compound, system, method, remark, 0 K thermochemical threshold energy [eV]
electron-attachment-induced fragmentation of vapor-phase SbF₂Cl into SbF₂⁻ and neutral Cl, -, r2SCAN-D4//ωB97X-D3(BJ), not checked against measurements, 2.39
the gas-phase dissociative ionization e⁻ + Si(nBu)Cl3 → Si(nBu)Cl2 + Cl⁺ + 2 e⁻, -, PBE0-D3(BJ)//ωB97X-D3(BJ), not checked against measurements, 17.66
gas-phase dissociative ionization e⁻ + SeCl(OMe) → Se(OMe)⁺ + Cl + 2 e⁻, -, CCSD(T)//ωB97X-D3(BJ), not checked against measurements, 11.36
gas-phase dissociative ionization e⁻ + MoO2(NEtMe) → MoO2 + NEtMe⁺ (rearranged) + 2 e⁻, -, PBE0-D3(BJ)//ωB97X-D3(BJ), not checked against measurements, 9.08
reaction SnH₃(SiH₃)(g) + e⁻ → SnH₂(SiH₃)⁺(g) + H(g) + 2e⁻, -, B2GP-PLYP-D3(BJ)//ωB97X-D3(BJ), not checked against measurements, 10.18
"process e⁻ + MnO(OH)₂ → MnO(OH)⁻ + OH (DEA, gas phase)", -, B2GP-PLYP-D3(BJ)//ωB97X-D3(BJ), not checked against measurements; the double hybrid and the other functionals disagree; spin-contaminated, 0.44
gas-phase dissociative electron attachment e⁻ + InH(OMe)2 → In(OMe)2 + H⁻, -, PBE0-D3(BJ)//ωB97X-D3(BJ), not checked against measurements, 2.12
gas-phase dissociative ionization e⁻ + CoCp(N2) → Co(N2)⁺ + Cp + 2 e⁻, -, r2SCAN-D4//ωB97X-D3(BJ), not checked against measurements, 10.99
gas-phase dissociative electron attachment e⁻ + EtPO3H2 → PO(OH)2 + C2H5⁻, parent molecule: ethylphosphonic acid, B2GP-PLYP-D3(BJ)//ωB97X-D3(BJ), not checked against measurements, 4.13
reaction WH₂F₂(g) + e⁻ → WHF₂⁺(g) + H(g) + 2e⁻, -, B2GP-PLYP-D3(BJ)//ωB97X-D3(BJ), not checked against measurements; a ground state's spin is unsure, 11.07
gas-phase ion-pair formation e⁻ + Ni(MeCp)F → NiF⁻ + MeCp⁺ + e⁻, -, r2SCAN-D4//ωB97X-D3(BJ), not checked against measurements; a ground state's spin is unsure, 10.04
the gas-phase dissociative electron attachment e⁻ + SiCpF2 → SiCpF + F⁻, -, ωB97M-V//ωB97X-D3(BJ), not checked against measurements, 0.80
electron-induced heterolytic cleavage of gas-phase HI into the I cation and the H anion, -, CCSD(T)//ωB97X-D3(BJ), not checked against measurements, 12.50
dipolar dissociation (DD) channel e⁻ + TaCl₃(NH₂) → [NH₂]⁻ + [TaCl₃]⁺ + e⁻ (gas phase), -, PBE0-D3(BJ)//ωB97X-D3(BJ), not checked against measurements, 11.06
electron-impact dissociative attachment of ReOF₂ gas forming ReF₂ and O⁻, -, ωB97M-V//ωB97X-D3(BJ), not checked against measurements, 5.31
gas-phase dissociative ionization e⁻ + SnCl3(StBu) → SnCl3⁺ + StBu + 2 e⁻, -, PBE0-D3(BJ)//ωB97X-D3(BJ), not checked against measurements, 11.48